DFT results

Crystal, Symmetry, System, Functional, Remark, Result
NaLa(SO4)2 (sodium lanthanum sulfate), #2, "neutral missing Na atom, sodium-rich environment", DFT (r2SCAN), -, unrelaxed E_form 6.26 eV; change in total magnetic moment 1 μB
YbMg2Bi2, #164, "(0001) surface plane, Mg-terminated, with Bi beneath", r2SCAN+rVV10, -, outward relaxation of surface Mg atoms relative to the slab center -0.23 angstrom
Y3As2P, P-3m1, "(10-12) surface, ending in Y3As2P over Y3As2P", DFT (r2SCAN), -, outward relaxation of surface Y atoms relative to the slab center -0.10 angstrom; outward relaxation of surface As atoms relative to the slab center 0.08 angstrom; outward relaxation of surface P atoms relative to the slab center -0.01 angstrom
baddeleyite (zirconium dioxide), -, defect pair of F on the O site and Ga on the Zr site, DFT (r2SCAN), -, "E_rel (lowest found at r = 3.61 Å, q = 0, zero at the nearest pair) 0.37 eV; E_rel (lowest found at r = 3.75 Å, q = 0, zero at the nearest pair) 0.41 eV; E_rel (lowest found at r = 3.96 Å, q = 0, zero at the nearest pair) 0.37 eV; E_rel (lowest found at r = 4.31 Å, q = 0, zero at the nearest pair) 0.34 eV; E_rel (lowest found at r = 4.57 Å, q = 0, zero at the nearest pair) 0.37 eV; E_rel (lowest found at r = 4.81 Å, q = 0, zero at the nearest pair) 0.37 eV"
Zr3O3N2, #63, "missing N atom, in the growth regime where the defect forms most readily", r2SCAN with HSE06 band edges, -, formation energy in the +3 charge state with the Fermi level at the valence band maximum -3.99 eV; formation energy in the +2 charge state with the Fermi level at the valence band maximum -2.34 eV; formation energy in the +1 charge state with the Fermi level at the valence band maximum -0.15 eV
FeB2 (iron diboride), #62, "(100) surface plane, terminated by 2 B, with Fe beneath, from the bulk band edges", hybrid DFT (HSE06), -, electron affinity χ 4.6 eV
Cs5BiMo4O16, #15, missing Bi atom, r2SCAN with HSE06 band edges, further charges may be stable, N_unpaired (q = +1) 2; N_unpaired (q = 0) 1; N_unpaired (q = -1) 0.00; N_unpaired (q = -2) 1; N_unpaired (q = -3) 0.00
Bi2TeO6, #14, "F on the O site, 4e Wyckoff site, (x, y, z) = (0.26, 0.78, 0.1)", r2SCAN with HSE06 band edges, -, free-to-bound emission linewidth at 300 K (hole capture in charge state -1) 0.69 eV
ordered Ge0.5Si0.5O2, #152, Si self-interstitial, r2SCAN with HSE06 band edges, -, N_unpaired (q = +4) 0.00; N_unpaired (q = +3) 1; N_unpaired (q = +2) 0.00; N_unpaired (q = +1) 1
double perovskite Sr2InTaO6, -, "missing In atom, in the growth regime where the defect forms most readily", r2SCAN with HSE06 band edges, further charges may be stable, midgap formation energy 0.55 eV
rock-salt scandium antimonide, #225, "(110) surface plane, ScSb-terminated, with ScSb beneath", r2SCAN+rVV10, -, surface energy γ 1.3 J m-2
Ge5Te4Se, C2/m, "(11-1) surface, ending in half a plane of Se over Ge, from the bulk band edges", hybrid DFT (HSE06), -, electron affinity χ 4.0 eV
Pr2Ti2O5S2, I4/mmm, "(001) surface, ending in S over Pr", DFT (r2SCAN), -, surface energy γ 0.3 J m-2
Ca3CoRhO6, #167, "(11-20) surface plane, terminated by 2 Ca, with 2 O beneath", DFT (r2SCAN), -, vacuum work function 3.2 eV
BaMnBiF, #129, "(100) surface plane, BaMnBiF-terminated, with BaMnBiF beneath, from the bulk band edges", r2SCAN+rVV10, -, electron affinity χ 2.4 eV
cubic perovskite cesium calcium fluoride, -, Na on the Ca site, r2SCAN with HSE06 band edges, further charges may be stable, N_unpaired (q = 0) 1; N_unpaired (q = -1) 0.00
monoclinic hafnia, -, defect pair of Ba on the Hf site and Nb on the Hf site, PBE0, the host may rearrange around Ba_Hf–Nb_Hf(+1); the host may rearrange around Ba_Hf(0), "pairing energy (Ba_Hf^0 + Nb_Hf^+1 -> (Ba_Hf–Nb_Hf)^+1, isolated defects minus complex) 0.39 eV"
Cu2GaBS4, #82, "Cr on the Cu site, on the 2a site, fractional coordinates 0, 0, 0", r2SCAN with HSE06 band edges, -, free-to-bound emission linewidth at 300 K (electron capture in charge state +1) 0.23 eV
ordered AlSb0.25As0.75, #215, Mg on the Al site, r2SCAN+rVV10 with HSE06 band edges, further charges may be stable, N_unpaired (q = 0) 1; N_unpaired (q = -1) 0.00
cubic perovskite potassium nickel trifluoride, -, "(110) surface plane, terminated by a half layer of F, with KNiF beneath", r2SCAN+U, -, outward relaxation of surface F atoms relative to the slab center -0.26 angstrom
La2SiO5 (lanthanum oxyorthosilicate), #15, "missing O atom, at (0, 0.25, 0.25), Wyckoff 4e, for the growth condition that minimizes the defect's E_f", r2SCAN with HSE06 band edges, further charges may be stable, formation energy in the +2 charge state with the Fermi level at the valence band maximum -6.11 eV; formation energy in the +1 charge state with the Fermi level at the valence band maximum -2.51 eV; formation energy in the 0 charge state with the Fermi level at the valence band maximum 1.12 eV
CaGeSiO5, #15, Al on the Ge site, r2SCAN with HSE06 band edges, further charges may be stable, "E_ZPL (electron capture, initial charge 0) 3.87 eV; reorganization energy for electron capture by the q = 0 defect 1.35 eV; mean phonon energy E_ph for capture of an electron by the 0 charge state 69 meV; lower bound on the electron–phonon coupling strength (Huang–Rhys S) for electron capture at defect charge 0 19.5; classical ΔE_b for nonradiative electron capture at charge 0 1.18 eV; emission peak energy for radiative electron capture in charge state 0 2.52 eV"
BaFeN2, #64, "(010) surface plane, Ba-terminated, with 2 N beneath, from the bulk band edges", DFT (r2SCAN), "The ionisation energy lies outside the usual range, so it may be wrong", electron affinity χ 0.6 eV
Ag2InGaSe4, #82, Mg on the In site, r2SCAN+rVV10 with HSE06 band edges, -, (-1/0) CTL above the VBM 0.05 eV; (-1/0) CTL below the CBM 1.13 eV
Na3NdSc2Te6, #12, "Na antisite on the Nd site, in the growth regime where the defect forms most readily", r2SCAN+rVV10 with HSE06 band edges, further charges may be stable, midgap formation energy -0.18 eV
ZnBe2Te3, Cc, "(33-1) surface, ending in ZnBe2Te3 over ZnBe2Te3, from the bulk band edges", hybrid DFT (HSE06), -, electron affinity χ 2.9 eV
Pd0.254Pt0.746, #225, random mixed crystal, DFT (r2SCAN), -, mixing energy per atom (ΔE_mix) -22.3 meV per atom; regular solution parameter Ω -0.118 eV per shared site; net spin magnetic moment per atom 0.27 Bohr magnetons per atom; ρ 18.87 g/cm^3; relative volume of mixing ΔV_mix/V_Vegard -0.2 %
InAlN2, Pna21, interstitial N, r2SCAN with HSE06 band edges, -, (0/+1) CTL above the VBM 2.12 eV; (0/+1) CTL below the CBM 0.66 eV
ScTa4B6, #65, "(021) surface plane, terminated by a half layer of Sc, with Ta beneath", DFT (r2SCAN), -, isotropic surface stress f (tensile positive) 3.8 N/m
Co2GaGe2, #164, "(10-10) surface plane, terminated by a half layer of Ga, with CoGe beneath", DFT (r2SCAN), -, vacuum work function 4.6 eV
hexagonal gallium nitride, -, defect pair of C on the Ga site and P on the N site, hybrid DFT (HSE06), C_Ga–P_N(+5) may not be converged; C_Ga–P_N(+1) can rearrange into a lower defect; C_Ga–P_N can rearrange into a lower defect, (+1/+5) CTL above the VBM 0.38 eV; (+1/+5) CTL below the CBM 2.82 eV
K4BeP2, #166, Si on the P site, hybrid DFT (HSE06), -, (0/+1) CTL above the VBM 0.40 eV; (0/+1) CTL below the CBM 1.48 eV; (-1/0) CTL above the VBM 1.48 eV; (-1/0) CTL below the CBM 0.41 eV